- the reactant complex of the gas-phase ligand exchange VOCl3 + AlH(CH3)2 → VH(O)Cl2 + Al(CH3)2Cl, singlet: ωB97X-D3(BJ) V–Cl distance (bond broken in the reaction) 2.17 Å, V-Cl Mayer bond order (bond broken by the reaction) 1.14, Al–H distance (bond broken in the reaction) 1.84 Å, Al-H Mayer bond order (bond broken by the reaction) 0.29, V–H separation for the bond created by the reaction 1.70 Å, Mayer bond order (MBO) of the V–H bond created during the reaction 0.63
- wurtzite AlN with 8.33% In and 8.33% Gd on the cation sublattice, zero stress, one Al$_{40}$In$_4$Gd$_4$N$_{48}$ special quasirandom structure (SQS): PBEsol (remark: not checked against measurements) unit-cell parameter a 3.206 Å, lattice parameter c 5.111 Å
- 4H-SiC, B substitutional on Si adjacent to a Cl substitutional on C, 4H polytype, charge +1, spin 1/2, on the hexagonal site of C and the quasi-cubic site of Si, about C1 symmetry, nucleus: Si with 4 C at 1.89 to 1.90 Å and 1 Si at 2.64 Å, 2.64 Å from the atom with the most spin: HSE06 Voronoi spin population of the atom 0.053 electrons, integrated s spin density inside the atomic PAW sphere 0.003 electrons, site-projected net spin of p character (PAW sphere) 0.002 electrons, d-orbital spin population in the atom's PAW sphere 0.013 electrons
- Si$_{52}$N$_{56}$H$_{16}$ model of Si-rich a-SiN:H with 13% hydrogen content, reaction Si-Si + HCl → Si-Cl + H-Si of one molecule with one Si-Si bond, reaction at one typical bond 2.28 Å long, with 2 N and 2 Si around the attacked silicon and 2 N and 2 Si around the outgoing one, whose remaining bonds lie 86°, 102° and 119° from the reacting bond: r²SCAN on r²SCAN+rVV10 geometries (remark: not checked against measurements; the glass is a bond-switching model) energy of the unreacted molecule adjacent to the bond vs. the isolated molecule and guest-free glass 0.59 eV
- CF4 adsorbed on Ir(100): rev-vdW-DF2 largest F-C bond length inside the adsorbate 1.34 Å
- one Br atom on free-standing monolayer 1H-WSe$_2$ lacking two Se atoms, one from each face and as near each other as possible: rev-vdW-DF2 on r²SCAN+rVV10 geometries (remark: r2SCAN+rVV10 missed the one such barrier measured; bonds of the sheet break open; new bonds form within the sheet; an electronic state is unsure; the atom probably desorbs more easily than it passes; partly strain, at r2SCAN+rVV10's lattice constant) energy barrier for passing through the sheet from the landing site 3.10 eV
- amorphous InGaO_x (In/Ga = 2/1), O atom (bonded to 3 In and 1 Ga; 3.07 Å from the defect) at interstitial H (charge -1; as H on metal; nearest metals Ga at 1.8 Å, In at 1.9 Å, Ga at 2.5 Å, Ga at 2.9 Å and Ga at 3.1 Å): HSE06 on r²SCAN geometries (remark: such values missed their lab check; a learned potential made the glass; usually not the lowest form at this charge) C_Q(¹⁷O) 4.52 MHz
- amorphous indium gallium zinc oxide with an atomic ratio of In:Ga:Zn = 3:1:1, In atom (bonded to 6 O; to 5 O without the defect; 3.12 Å from the defect) at an O vacancy holding two H (charge +2; as one H on metal and a hydroxyl; the missing O was bonded to 4 In; nearest metals In at 2.1 Å, In at 2.5 Å, In at 2.6 Å, In at 3.1 Å and In at 3.7 Å): r²SCAN (remark: such values missed their lab check, which had only other elements; a learned potential made the glass) ¹¹⁵In NQCC (C_Q) -271 MHz, EFG tensor asymmetry 0.56
- amorphous-Al$_2$O$_3$/β-Ga$_2$O$_3$(-201) stack, Ga atom (bonded to 1 H at 1.58 Å and 3 O at 1.88 to 1.93 Å; bonded to the added H; 0.2 Å into the β-Ga2O3 from the interface) at interstitial H (charge -1; 1.1 Å into the amorphous Al2O3 from the interface) in a stack: r²SCAN ΔSCF on HSE06 geometries (remark: atoms' shifts narrowly missed their lab check; one small model of the interface; the glass has partly ordered) Ga 2p core-level shift (CLS) referenced to the same atom in the defect-free cell -1.19 eV
- monoclinic HfO2 (space group P21/c), Zr on Hf's site next to interstitial O, charge -1, spin 1/2, about C1 symmetry, nucleus: O with 2 O at 2.03 to 2.31 Å, 2 Hf at 2.10 to 2.18 Å and 1 Zr at 2.35 Å, part of the defect and with the most spin: DD-PBE0 on HSE06 geometries (remark: this charge is never the stable one) ¹⁷O Fermi contact term -53.2 MHz, ¹⁷O dipolar hyperfine coupling T (A∥ = a$_{iso}$ + 2T) -95.7 MHz, ¹⁷O quadrupole coupling constant -8.61 MHz, Voronoi spin population of the atom 0.588 electrons
- interstitial H in amorphous In-W-O with an In/W atomic ratio of 14/1, avg. over sites: r²SCAN (remark: a learned potential made the glass; not checked against measurements; the RPA puts such levels lower in energy; single trapped electrons weren't searched, and may be lower in hybrids) (+1/-1) transition level below the conduction band minimum (only hydride configurations counted for charge -1) -1.26 eV
- aqueous conversion of [Co(C3H2O4)(OH)(H2O)3] (octahedral, singlet, ligand bound by 2 carboxyl O) to [Co(C3H2O4)(OH)(H2O)4] (octahedral, singlet, ligand bound by 1 carboxyl O), balanced by liquid water; ligand, in any protonation state: malonate: PBE0-D3(BJ)/SMD//B3LYP-D4 with no outer waters (remark: not checked against measurements) standard-state Gibbs free energy change (25 °C) 28.1 kJ mol⁻¹